rhombohedral cobalt nickel silicide (CoNiSi$_{4}$) (R$\bar{3}$m) by DFT-r2SCAN -> net moment 0.00 μB/atom
monoclinic Cr$_{2}$O(PO$_{4}$) (C2/c) by Boltzmann equation in r2SCAN+U -> share of the lattice thermal conductivity that is tunnelling between modes at 300 K by the Boltzmann equation in r2SCAN+U 7.05 %, mean width of the phonons, as a share of their frequency, at 300 K by the Boltzmann equation in r2SCAN+U 1.84 %